compound & symmetry & case & method & remark & result \\
\hline
Rh$_{2}$Si & Pnma & (012)-oriented surface, outer planes as cut: Si/Rh/Rh/Rh2 at depths of 0.0/0.2/0.3/0.9 Å, axes: 5.5 × 3.9 × 7.4 Å & RPBE//rev-vdW-DF2 & not checked against measurements & surface energy 1.84 J m⁻² \\
freestanding Hf$_{0.5}$Zr$_{0.5}$O$_{2}$ membrane with (111) faces and 5 cation layers, derived from the polar oIII polymorph (Pca2_1) & - & polarization along c, alternating Hf and Zr planes, 1×2 supercell, 1 O²⁻ moved from the negative to the positive surface per 91 Å² cell & r²SCAN on r²SCAN+rVV10 geometries & not checked against measurements & surface energy (mean of both faces) 1.35 J m⁻²; energy above the bulk monoclinic (P21/c) polymorph 436.9 meV per cation; ΔE$_{bulk}$ of the parent phase relative to the m-phase (P21/c) 54.6 meV per cation; energy change ΔE on adding charges to the faces of the bare film, per pair (negative if exothermic) -0.727 eV; vacuum level of the positively polarized surface relative to the negatively polarized surface 0.26 eV \\
a free-standing (010) film of 6 cation layers cut from monoclinic (P21/c) ZrO2 & - & with 1 × (O replaced by NH) on each face per 27 Å² cell & LDA on r²SCAN+rVV10 geometries & not checked against measurements & surface energy (mean of both faces, relative to the crystal and free NH3 and H2O at 0 K) 2.24 J m⁻²; E$_{form}$ referenced to monoclinic P21/c bulk and free molecular NH$_{3}$ and H$_{2}$O at 0 K 623.9 meV per cation; reaction energy ΔE per replacement of O with NH on the pristine film, consuming NH$_{3}$ and releasing H$_{2}$O (negative if favourable) 1.100 eV \\
a free-standing (101) film of 8 cation layers cut from polar orthorhombic (Pca21) HfO2 & - & polar axis c, at -3% biaxial strain, with 1 × (OH⁻ added on the positive face and H⁺ added on the negative face) per 34 Å² cell & HSE06 on r²SCAN+rVV10 geometries & not checked against measurements & surface energy (mean of both faces, relative to the equally strained crystal and free H2O at 0 K) 1.13 J m⁻²; energy relative to the bulk monoclinic (P21/c) phase without strain and free H2O at 0 K 461.4 meV per cation; energy of the bulk counterpart under the same strain above the strain-free bulk P21/c phase 160.3 meV per cation \\
a free-standing (11-20) film of 6 cation layers cut from α (corundum, R-3c) Al2O3 & - & indexed on a 4.8 × 4.8 × 13.0 Å cell, with 2 HF taken up on each face per 36 Å² cell & LDA on r²SCAN+rVV10 geometries & not checked against measurements & surface energy (mean of both faces, relative to the crystal and free HF at 0 K) -0.13 J m⁻²; energy with respect to the bulk α phase (corundum, R$\bar{3}$c) and gas-phase HF at 0 K -23.4 meV per cation; reaction energy per HF taken up by the bare film (negative if exothermic) -2.807 eV \\
isolated GeO$_{2}$(100) slab of 6 cation planes built from the α-PbO$_{2}$-like Pbcn phase & - & indices in the a, b, c = 4.3, 5.3, 4.8 Å setting, adsorbate-free & r²SCAN on r²SCAN+rVV10 geometries & not checked against measurements & surface energy (mean of both faces) 1.81 J m⁻²; energy relative to bulk rutile (P42/mnm) 588.1 meV per cation; bulk transformation energy from rutile (P42/mnm) to the polymorph from which the slab was cut 108.8 meV per cation; magnitude of the vacuum-level step across the film 0.01 eV \\
10-cation-layer free-standing (110) slab of NaCl-type MgO (Fm-3m) & - & zero adsorbate coverage & PBEsol on r²SCAN+rVV10 geometries & not checked against measurements & surface energy (mean of both faces) 2.37 J m⁻²; energy relative to the bulk rock salt (Fm-3m) phase 365.9 meV per cation; magnitude of the vacuum-level step across the film 0.00 eV \\
8-cation-layer CeO$_{2}$(110) slab (fluorite, Fm-3m) in vacuum & - & with 6 adsorbed H$_{2}$O per face in a 42 Å² surface unit cell & r²SCAN on r²SCAN+rVV10 geometries & the same calculation in r2SCAN+rVV10 missed its lab check & surface energy (mean of both faces, relative to the crystal and free H2O at 0 K) -0.75 J m⁻²; reaction energy per H$_{2}$O taken up by the bare film (negative if exothermic) -0.854 eV \\
a free-standing (-201) film of 6 cation layers cut from β (C2/m) Ga2O3 & - & indexed on a 12.2 × 3.0 × 5.8 Å cell, 2×1 cell, with 1 × (O replaced by 2 F) on each face per 45 Å² cell & LDA on r²SCAN+rVV10 geometries & not checked against measurements & surface energy (mean of both faces, relative to the crystal and free HF and H2O at 0 K) 0.47 J m⁻²; energy relative to the bulk β (C2/m) phase and free HF and H2O at 0 K 108.4 meV per cation; formation energy of the F-substituted slab from the clean slab and HF with loss of H$_{2}$O, per O replaced by 2 F (negative if favourable) -1.708 eV; magnitude of the vacuum-level step across the film 0.00 eV \\
RhAl & Pm-3m & (210) surface, outer planes as cut: Al/Rh/Al/Rh at depths of 0.0/0.7/1.3/2.0 Å & rev-vdW-DF2 & not checked against measurements & surface energy (at mid-range chemical potentials) 2.18 J m⁻²; surface energy (Al-poor limit) 2.55 J m⁻²; surface energy (Al-rich limit) 1.80 J m⁻² \\
Mo5Si3 & I4/mcm & (100) surface, outer planes as cut: Mo2/Si2/Mo2/Mo2 at depths of 0.0/0.9/1.4/1.9 Å, axes: 9.7 × 9.7 × 4.9 Å & RPBE//rev-vdW-DF2 & not checked against measurements & surface energy (at mid-range chemical potentials) 2.70 J m⁻² \\